hydroxylated (0001) surface of α-Al2O3, carrying 15.3 bridging OH per nm², with 5.8 HCl per nm² adsorbed, cell area 1.37 nm²
functional: r²SCAN+rVV10
remark: from a provisional projection
mean H-Cl ICOHP (added H bonded to 1 Cl): -7.12 eV
mean H-Cl bond order ICOBI (added H bonded to 1 Cl): 0.79